{"formula": "Mg2Mn2Ta2O9", "sg": "P-3c1", "xc": "HSE06", "calculated lowest direct bandgap [eV]": 4.45, "calculated electronic band gap E_g with SOC included [eV]": 4.18}
{"formula": "Bi4Te5S", "sg": "R-3m, rhombohedral", "xc": "HSE06", "calculated lowest direct bandgap [eV]": 0.70}
{"formula": "Mo7TeF48", "sg": "Immm, orthorhombic", "xc": "HSE06+D3", "calculated lowest direct bandgap [eV]": 6.14, "mass density [g/cc]": 2.83, "energy relative to the most stable decomposition products [meV per atom]": 21}
{"formula": "KCrO2 (potassium chromite)", "sg": "P63/mmc, hexagonal", "xc": "HSE06", "calculated lowest direct bandgap [eV]": 5.00}
{"formula": "Ca3Zr2O7", "sg": "Cmcm, orthorhombic", "xc": "HSE06", "calculated lowest direct bandgap [eV]": 5.04}
{"formula": "zircon thorium germanate", "xc": "HSE06", "calculated lowest direct bandgap [eV]": 5.99}
{"formula": "PtSnTe", "sg": "P213", "xc": "HSE06", "calculated lowest direct bandgap [eV]": 0.52}
{"formula": "Sr6Ru3O14", "sg": "P3", "xc": "HSE06", "calculated lowest direct bandgap [eV]": 0.86}
{"formula": "MnIrO4", "sg": "I41md, tetragonal", "xc": "r2SCANh", "calculated lowest direct bandgap [eV]": 1.31, "mass density [g/cc]": 8.74, "energy relative to the most stable decomposition products [meV per atom]": 12}
{"formula": "gamma-yttrium disilicate", "xc": "r2SCAN", "calculated lowest direct bandgap [eV]": 5.68}
{"formula": "rhombohedral bismuth ferrite", "sg": "R3c, rhombohedral", "xc": "r2SCAN+U+rVV10", "calculated lowest direct bandgap [eV]": 2.66}
{"formula": "Y2O2(O2)", "sg": "C2/m", "xc": "HSE06", "calculated lowest direct bandgap [eV]": 5.91, "calculated electronic band gap E_g with SOC included [eV]": 5.74}